Crystal; System; Method; Remark; Result
gas-phase oxidative addition of CH₃CH₂I to CoCl₂ to form Co(C₂H₅)Cl₂I; -; ωB97X-D3(BJ); -; "ΔS‡(298 K, 1 bar) relative to separated reactants on the doublet surface -163.9 J/(mol K); ΔZPE‡ (doublet, relative to separated reactants) -0.8 kJ mol⁻¹"
bilayer of ZrSSe (Se-Zr-S from the bottom) on SnS₂ in AbC BaC stacking; site order bottom to top, uppercase = anion, coherently strained layers; r2SCAN+rVV10; not checked against measurements; "total energy relative to the AbC AcB stacking -9.55 meV per unit cell; van der Waals gap (distance between facing atomic planes) 3.077 Å; potential step (top vacuum minus bottom vacuum) -3.0 mV; rigid-layer shear (C) mode frequency 18.2 cm⁻¹; rigid-layer LBM frequency 33.5 cm⁻¹; electron transfer from the bottom layer to the top layer 0.39 ×10¹² cm⁻²"